Within HSE06, the (100) Ta3W2Mo surface (P2/m) (11.2 Å thick) is found to have a workfunction of 3.82 eV.
the (010) MgSc6Cu5 surface (Cmmm) (13.8 Å thick) was studied in r²SCAN, where its workfunction equals 3.53 eV.
the (100) SnAs surface (I4mm) (5.9 Å thick) was studied in r²SCAN, where its workfunction equals 4.85 eV.
A (100) film of MgNi2Si2 (about 11 Å thick (on the ordered crystal's own axes), with Sc for the outermost Mg) was studied in GGA-PBEsol, where its workfunction equals 4.58 eV.
the (101) MoCo3Al2 surface (P4/mmm) (13.1 Å thick) was studied in HSE06 (remark: doubtful), where its workfunction equals 4.02 eV.
the (11-20) Ni3AuSn6 surface (R-3m) (8.5 Å thick) was studied in r2SCAN+rVV10, where its workfunction equals 4.63 eV.
A sheet of Ge2Si3C5 (Imm2) (2 layers) was studied in rVV10 (remark: doubtful), where its workfunction equals 4.35 eV.
Within r2SCAN+rVV10, the (100) NiPS surface (Pca2_1) (10.9 Å thick) is found to have a workfunction of 5.27 eV.